BaSr2Pb2Sn4 intermetallic (C2/m, No. 12); r2SCAN+rVV10; bulk modulus K: 38 GPa
MgCoCu intermetallic (P-4m2, No. 115); r²SCAN; bulk modulus K: 109 GPa
lead nickel tin oxide (PbNi2SnO6) (R3, No. 146); r2SCAN+U; bulk modulus K: 172 GPa
SSeV (P63mc, No. 186); r2SCAN+rVV10; bulk modulus K: 46 GPa